{"compound": "rhombohedral Sc6ZrN7", "space_group": "R-3m, #166", "method": "r²SCAN", "formation energy [eV atom⁻¹]": -2.16}
{"compound": "monoclinic LiTbMgWN4", "space_group": "Pc, #7", "method": "HSE", "remark": "4f levels left out", "calculated minimum vertical gap between the valence and conduction bands [eV]": 4.41, "calculated E_gap with SO coupling [eV]": 4.07}
{"compound": "orthorhombic Ti4GeN2", "space_group": "Cmcm, #63", "method": "r²SCAN", "calculated bandgap energy [eV]": 0.00}
{"compound": "hexagonal ScTiTaMoC4", "space_group": "P63mc, #186", "system": "spin-orbit: if heavy", "method": "the Boltzmann equation for a metal (on r²SCAN's electron-phonon coupling, with PBEsol's spin-orbit correction)", "ρph(300 K) [μΩ cm]": 50.49, "phonon-limited resistivity at 300 K along the most conductive direction (r2SCAN, with any spin-orbit correction) [μΩ cm]": 40.07, "resistivity along the most resistive direction divided by that along the least resistive (r²SCAN, any spin-orbit correction included)": 2.63, "electron λ_mfp (300 K, r2SCAN, any SOC correction applied) [nm]": 17.9, "Drude relaxation time at 300 K (r2SCAN, with any spin-orbit correction) [fs]": 35.1, "300 K resistivity of 8-nm-wide square nanowires from r2SCAN, corrected for spin-orbit interaction where applicable [μΩ cm]": 107.2}